compound, space group, system, method, remark, result
the reaction AlH3(N(CH3)3)* → AlH2(N(CH3)3)* + H* on Al/Ir-terminated IrAl(110) precovered with 6.8 Cl per nm², -, 1.02 nm² cell, optB88-vdW//rev-vdW-DF2, the same calculation in rev-vdW-DF2 missed its lab check on clean surfaces' barriers; the saddle has no imaginary mode on a rigid slab; any barrier to entering the layer is left out, transition-state energy relative to the gas-phase reactant -3.14 eV
monoclinic zirconia, #14, "Ag-for-Zr substitution, charge -2, spin 1/2, about C1 symmetry, nucleus: Zr with 7 O at 1.97 to 2.28 Å, 3.84 Å from the atom with the most spin", DD-PBE0 on HSE06 geometries, hardly checked against measurements for such a metal; the isotropic part is numerically unsure by about 3 MHz; the isotropic part lacks core polarization, a_iso(⁹¹Zr) -5.10 MHz
a-InGaZnO4, -, "O atom (bonded to 3 In and 1 Ga; 3.56 Å from the defect) at an O vacancy with one H 2.6 Å away (charge -1; as H on metal; the missing O was bonded to 1 In, 1 Ga and 1 Zn; the metals nearest to the vacant site are In at 1.5 Å, Ga at 1.6 Å, Ga at 2.6 Å, Ga at 3.5 Å and Ga at 3.6 Å)", r2SCAN meta-GGA, "not checked against measurements; a learned potential made the glass; the structure isn't a minimum in HSE06; metals trap two of the electrons, and in HSE06 such forms are almost never as stable as charge +1; without the cell's charged background, about 0.2 eV higher per unit of positive charge; with the core hole its sign may differ", "O 1s binding energy shift without final-state effects, relative to the O average in the defect-free film 0.22 eV; change in the atom's initial-state O 1s binding energy on introducing the defect 0.02 eV"
the reaction O3* → O2* + O* on Ru(10-15) precovered with 2.4 Me-amd per nm², -, "1.69 nm² cell, Me-amd: N,N'-dimethylacetamidinate", r2SCAN+rVV10//rev-vdW-DF2, "the same calculation in rev-vdW-DF2 missed its lab check on clean surfaces' barriers; an adsorbed state may be short-lived; it may split as it lands; no saddle, as the path falls straight to the products; a reactant or product has no intact minimum", maximum of the proposed path's energy profile (separately adsorbed products set to zero) 3.30 eV
"(Mg, Sn) co-doped layered hexagonal GaN with 16.7% Mg and 16.7% Sn on the cation sites, layers held flat", -, "fully relaxed Ga32Mg8Sn8N48 supercell, one special quasi-random structure", r2SCAN meta-GGA, not checked against measurements, cell parameter a 3.412 angstrom; cell length c 4.683 angstrom
gaseous PHBr, -, name: bromohydridophosphorus, binary-encounter-Bethe (BEB) theory on G0W0 levels//ωB97X-D3(BJ), this method missed its lab check, maximum total ionisation cross section by electron impact 8.61 Å²
ZrSi2, Cmcm, "Ga migration by the vacancy mechanism, on Si's site, paired with a vacancy of Si, axes c < a < b", r2SCAN meta-GGA, not checked against measurements, solute–vacancy binding enthalpy at 0 K (positive when the pair is bound) -0.09 eV
Ti-O bond breaking by H2O in the water-solvated Ti(OH)3-OTi(OH)3 cluster model of TiO2, -, "model with 3 extra explicit waters, bond hydrolysis in pure water", ωB97M-V/SMD//B3LYP-D4, "this method missed its lab check; includes the metal's uptake of water; the metal may hold too few waters; forms with a further bridge, which can be much lower, were left out", "ΔG(separated reactants → reactant complex) at 25 °C -4.2 kJ/mol; G(TS) − ΣG(isolated reactants) for Ti–O bond cleavage at 25 °C 37.8 kJ/mol; relative Gibbs energy of the post-reaction complex (25 °C, separated reactants as zero) 26.8 kJ/mol"
Ta3N5 (amorphous), -, "one H2 molecule, most stable site in a single supercell, center 2.58 Å from the nearest unperturbed host atom, shortest guest–host distance d(H–N) = 2.45 Å", r2SCAN+rVV10, "not checked against measurements; a learned potential made the glass; for the intact gas, which may also react with the glass", "E_sol (vs. free gas, < 0 if bound) 0.12 eV; vibrational zero-point contribution to the solution energy E_sol 0.11 eV"
amorphous Ga-Zn oxide (Ga:Zn = 2:1), -, "O atom (neighbours Ga at 1.82 Å (which has 4 O), Ga at 1.86 Å (4 O), Zn at 1.96 Å (4 O); 3.9 Å from the defect) at an O vacancy with one H 2.3 Å away (charge -1; as H on metal; the missing O was bonded to 2 Ga and 1 Zn; the metals nearest to the vacant site are Zn at 1.2 Å, Ga at 1.7 Å, Ga at 2.5 Å, Ga at 3.0 Å and Ga at 3.1 Å)", HSE06 on r2SCAN geometries, such values missed their lab check; a learned potential made the glass; metals trap two of the electrons, ¹⁷O quadrupole coupling C_Q (eQV_zz/h) 4.12 MHz; electric-field-gradient (EFG) asymmetry η 0.43
gaseous ZnEt(OH), -, name: ethyl(hydroxo)zinc, binary-encounter-Bethe (BEB) theory on G0W0 levels//ωB97X-D3(BJ), not checked against measurements, electron energy at the peak of the ionisation cross section 86 eV
"AlN(0001) with every top Al capped, three quarters by NH2 and one quarter by NH3", -, "recoil ejection of NH3 from the surface, center-of-mass impulse on NH3 along the outward normal, with its N atom 0.61 Å below the highest atom and 1 N-Al bond to the substrate, cell area 1.00 nm², T = 0 K", r2SCAN+rVV10 on r2SCAN geometries, not checked against measurements, unrelaxed removal energy of neutral NH3 (all atoms fixed) 2.65 eV
"otherwise H-covered Si(001)-2×1, with its top layer of Ge", -, "reaction Ga(C2H5)2* → GaH(C2H5)* + C2H4(g) (β-hydride elimination; the group's β H atom goes to the Ga atom that bore the alkyl) at the two atoms of one dimer (Ge-Ga(C2H5)2 and Ge-H), computational cell spanning 2.36 nm^2", HSE06-D3(BJ)//r2SCAN+rVV10 with a CCSD(T) cluster correction, not checked against measurements, "reaction energy to the separated products 1.38 eV; reaction energy to the adsorbed products, before desorption 0.85 eV; ΔE for desorption of the volatile product 0.53 eV"
gallium arsenide, #216, "ordered alloy with silicon at a site fraction x = 1/8 on the gallium sublattice, F-43m Ga7SiAs8 cell, zero net charge, (111)[11-2] shear deformation with all other strains free to relax", RPBE, -, true shear stress at a shear strain of 42% 4.51 GPa
m-HfO2(001) between two Ti3AlC(001) contacts, -, "Ti atom (bonded to 1 C at 2.08 Å, 4 Al at 2.77 to 2.92 Å and 4 Ti at 2.88 to 2.98 Å; 3.3 Å from the defect's centre; 4.1 Å into the electrode from the electrode's outer plane) at Cl on C's site (0.8 Å into the electrode from the electrode's outer plane) in a stack", r2SCAN meta-GGA, one small model of the interface; includes a wider rearrangement of the stack; the stack's own moments are left out, Bader charge on Ti in the ground state 0.92 e
CH4 adsorbed on Ir(211) already carrying 8.2 CH3 adsorbates per square nanometre, -, periodic surface cell of 1.09 square nanometres, rev-vdW-DF2, this method missed its lab check on clean surfaces, adsorption energy E_ads (negative = bound) -0.14 eV; shift in adsorption energy vs. the clean surface (positive if weaker) 0.08 eV